clean W(110) surface, HfCl4 adsorbed on a full inhibitor layer of acetylacetone (enol) (bound by Hacac → C5H7O2* + ½ H2; 2.7 per nm²), less one molecule per cell,, in-plane cell area 1.48 nm²
functional: r²SCAN+rVV10
shortest chlorine–tungsten distance, from the molecule to the surface: 2.52 Å
shortest hafnium–tungsten distance, from the molecule to the surface: 2.81 Å
precursor Hf height above the top non-hydrogen atom of the undisturbed layer: -0.9 Å
Bader charge of the adsorbate: -0.73 e